First-principles data

[r²SCAN] Ba₃Ir₂O₉ (space group No. 167): crystallographic density D_x = 7.65 g cm⁻³, energy relative to competing phases = -27 meV atom⁻¹, cohesive energy per atom = 5.19 eV atom⁻¹
[r²SCAN] Mn₂Ga₃ (space group No. 213): crystallographic density D_x = 6.85 g cm⁻³, energy relative to competing phases = 91 meV atom⁻¹, cohesive energy per atom = 3.11 eV atom⁻¹, N(E_F) = 0.50 per eV per atom
[r2SCAN+rVV10] RuRh2 (space group I4/mmm): crystallographic density D_x = 12.56 g cm⁻³, energy relative to competing phases = 5 meV atom⁻¹, cohesive energy per atom = 6.11 eV atom⁻¹, N(E_F) = 0.91 per eV per atom
[r2SCAN+rVV10] Ac₃SnSe₂ (space group No. 15): crystallographic density D_x = 7.73 g cm⁻³, energy relative to competing phases = -8 meV atom⁻¹, cohesive energy per atom = 5.18 eV atom⁻¹, N(E_F) = 0.32 per eV per atom
[r²SCAN] TaGa (space group Cmcm): crystallographic density D_x = 12.87 g cm⁻³, energy relative to competing phases = 52 meV atom⁻¹, cohesive energy per atom = 5.67 eV atom⁻¹, N(E_F) = 0.21 per eV per atom
[r²SCAN] Zr2AlN (space group P63/mmc): crystallographic density D_x = 5.66 g cm⁻³, energy relative to competing phases = 58 meV atom⁻¹, cohesive energy per atom = 6.14 eV atom⁻¹, N(E_F) = 0.37 per eV per atom
[r²SCAN] Ti5VCo4 (space group P4/mmm): crystallographic density D_x = 6.38 g cm⁻³, energy relative to competing phases = 19 meV atom⁻¹, cohesive energy per atom = 4.99 eV atom⁻¹, N(E_F) = 0.68 per eV per atom
[r2SCAN+rVV10] SmCuS₂ (space group No. 14): crystallographic density D_x = 6.06 g cm⁻³, energy relative to competing phases = -37 meV atom⁻¹
[r2SCAN+rVV10] ScGeTe₄ (space group No. 36): crystallographic density D_x = 5.85 g cm⁻³, energy relative to competing phases = 52 meV atom⁻¹, cohesive energy per atom = 3.62 eV atom⁻¹, N(E_F) = 0.29 per eV per atom
[r2SCAN+rVV10] In₄AsSe₃ (space group No. 139): crystallographic density D_x = 6.66 g cm⁻³, energy relative to competing phases = 80 meV atom⁻¹, cohesive energy per atom = 3.22 eV atom⁻¹, N(E_F) = 0.33 per eV per atom
[r2SCAN+rVV10] TlLuS₂ (space group No. 166): crystallographic density D_x = 7.49 g cm⁻³, energy relative to competing phases = -44 meV atom⁻¹, cohesive energy per atom = 4.96 eV atom⁻¹
[r²SCAN] Nb₂CuAl₃ (space group No. 212): crystallographic density D_x = 6.07 g cm⁻³, energy relative to competing phases = -85 meV atom⁻¹, cohesive energy per atom = 5.09 eV atom⁻¹, N(E_F) = 0.12 per eV per atom
[r²SCAN] bcc hafnium metal: crystallographic density D_x = 13.38 g cm⁻³, energy relative to competing phases = 208 meV atom⁻¹, cohesive energy per atom = 6.15 eV atom⁻¹, N(E_F) = 1.79 per eV per atom [measured: density = 12.61 g/cm³ (bcc, 2273 K); Hf (P63/mmc): cohesive energy = 619.2 kJ/mol, or 6.418 eV per atom (enthalpy of atomisation)]
[r²SCAN] Nb₄Ru (space group No. 166): crystallographic density D_x = 9.25 g cm⁻³, energy relative to competing phases = 3 meV atom⁻¹, cohesive energy per atom = 6.61 eV atom⁻¹, N(E_F) = 0.53 per eV per atom
[r²SCAN] CaMg4Zn2 (space group P42/mnm): crystallographic density D_x = 2.85 g cm⁻³, energy relative to competing phases = 17 meV atom⁻¹, cohesive energy per atom = 1.82 eV atom⁻¹, N(E_F) = 0.55 per eV per atom
[r²SCAN] TbBiSe₃ (space group No. 160): crystallographic density D_x = 6.76 g cm⁻³, energy relative to competing phases = 36 meV atom⁻¹
[r2SCAN+U] copper(II) niobate (CuNb₂O₆) (space group No. 60): crystallographic density D_x = 5.63 g cm⁻³, energy relative to competing phases = -3 meV atom⁻¹ [measured: CuNb2O6 (phase not stated): density = 5.6 g/cm³]
[HSEsol] CsEr₂Ag₃Te₅ (space group No. 63): crystallographic density D_x = 7.19 g cm⁻³, energy relative to competing phases = -19 meV atom⁻¹
[r2SCAN+U] Li₃FeV₄O₁₂ (space group No. 1): crystallographic density D_x = 3.31 g cm⁻³, energy relative to competing phases = 50 meV atom⁻¹
[PBEsol] CeRu₂Si₂ (space group No. 139): crystallographic density D_x = 7.99 g cm⁻³, N(E_F) = 1.01 per eV per atom
[r2SCAN+U] SrCaCuO3 (space group Imm2): crystallographic density D_x = 4.91 g cm⁻³, energy relative to competing phases = 21 meV atom⁻¹
[r2SCAN+rVV10] silicon diphosphate (SiP₂O₇) (space group No. 176): crystallographic density D_x = 2.93 g cm⁻³, energy relative to competing phases = 12 meV atom⁻¹, cohesive energy per atom = 5.73 eV atom⁻¹ [measured: SiP2O7 (AIII, monoclinic, P21/c): density = 3.046 g/cm³ (single crystal, X-ray density, X-ray diffraction)]
[r2SCAN+U] hübnerite (manganese tungsten oxide): crystallographic density D_x = 7.23 g cm⁻³ [measured: density = 7.12 g/cm³ (huebnerite, specific gravity)]
[r2SCAN+rVV10] Y₄P₃S (space group No. 166): crystallographic density D_x = 4.47 g cm⁻³, energy relative to competing phases = 17 meV atom⁻¹, cohesive energy per atom = 5.93 eV atom⁻¹, N(E_F) = 0.20 per eV per atom